Simulation summary

We ran ωB97X-D3(BJ) on the reactant complex of the gas-phase ligand exchange NbH3Cp2 + Zn(C2H5)2 → NbH2(C2H5)Cp2 + ZnH(C2H5) (singlet) and found that its Zn-H distance (bond that the reaction forms) is 1.95 Å and its Zn-H Mayer bond order (bond that the reaction forms) is 0.18.